DFT results

Si(110) covered by 1 ML H (one per top Si atom), etch step I(g) → I (on its neighbour Si), with the surface's Si-Si parted (the first reaction of I• near the Si-Si chain bond of (*Si)(*SiH)2SiI), 1.25 nm² surface cell / transition-state theory on RPBE//r2SCAN+rVV10 (remark: r2SCAN+rVV10 missed its lab check on barriers; a barrierless path may exist; another bond may react more easily; semilocal DFT tends to lower or remove radicals' barriers; without the halogen atom's spin-orbit coupling) / log10 of the reaction rate per free site (s⁻¹) from the gas at 1 Torr and 25 °C: 2.1 / log10 of the reaction rate per free site (s⁻¹) from the gas at 1 Torr and 250 °C: 3.1 / log10 of the reaction rate per free site (s⁻¹) from the gas at 1 Torr and 600 °C: 3.7
hydrogen-covered germanium (110) surface, reaction SiHCl3(g) + H* → SiHCl2* + HCl(g) (exchange with a surface group; the two bonds swap partners) at a surface Ge atom, 1.36 nm² surface cell / transition-state theory on ωB97M-V//r2SCAN+rVV10 with a CCSD(T) cluster correction (remark: not checked against measurements) / log10 of the reaction rate per free site in s⁻¹ from the gas at 1 Torr and 300 °C: -17.9 / log10 of the reaction rate per free site in s⁻¹ from the gas at 1 Torr and 400 °C: -14.9 / log10 of the reaction rate per free site in s⁻¹ from the gas at 1 Torr and 500 °C: -12.7 / log10 k<sub>ads</sub>→TS (k in s⁻¹) at 300 °C: -9.2 / log10 k<sub>ads</sub>→TS (k in s⁻¹) at 400 °C: -6.0 / log10 k<sub>ads</sub>→TS (k in s⁻¹) at 500 °C: -3.5
alpha-cristobalite SiO<sub>2</sub> (101) surface, single silanol coverage 4.9 /nm², reaction O-H* + ZrCl4 → O-ZrCl3* + HCl (first ligand exchange), 1.63 nm² surface cell / transition-state theory on rev-vdW-DF2//r2SCAN+rVV10 (remark: r2SCAN+rVV10 missed its lab check on barriers; a lower path may exist; the saddle may be that of another motion) / log10 of the reaction rate per free site in s⁻¹ from the gas at 1 Torr and 300 °C: 4.3 / log10 of the reaction rate per free site in s⁻¹ from the gas at 1 Torr and 400 °C: 3.8 / log10 k<sub>ads</sub>→TS (k in s⁻¹) at 100 °C: 7.1 / log10 k<sub>ads</sub>→TS (k in s⁻¹) at 200 °C: 8.5 / log10 k<sub>ads</sub>→TS (k in s⁻¹) at 300 °C: 9.5 / log10 k<sub>ads</sub>→TS (k in s⁻¹) at 400 °C: 10.2
adsorbate-free Si(001)-(2×1), reaction SiH4(g) → SiH3* + H* (dissociative adsorption) at the two atoms of one dimer (bare Ge and bare Ge), 2.36 nm² surface cell / transition-state theory on rev-vdW-DF2//r2SCAN+rVV10 (remark: r2SCAN+rVV10 missed its lab check on barriers) / log10 of the reaction rate per free site in s⁻¹ from the gas at 1 Torr and 400 °C: 0.6 / log10 of the reaction rate per free site in s⁻¹ from the gas at 1 Torr and 600 °C: 1.2 / log10 of the reaction rate per free site in s⁻¹ from the gas at 1 Torr and 800 °C: 1.7 / log10 of the reaction rate per free site in s⁻¹ from the gas at 1 Torr and 1000 °C: 2.1 / log10 k<sub>ads</sub>→TS (k in s⁻¹) at 400 °C: 7.6 / log10 k<sub>ads</sub>→TS (k in s⁻¹) at 600 °C: 8.7